r2SCAN+rVV10 gives a single Mo adatom on the Ru(0001) surface alloy with 25 at.% Au in the outermost layer (remark: the slab's magnetism may be an artefact; the added element's arrangement is assumed) a nearest Ru neighbor distance at the minimum-energy binding site of 2.33 Å, a vertical adatom height in the most favourable adsorption site, referenced to the clean surface's outermost atom of 1.35 Å, a Bader charge at the most stable site of 0.59 e and an adatom spin moment magnitude (Hirshfeld) at the preferred adsorption site of 0.00 Bohr magnetons.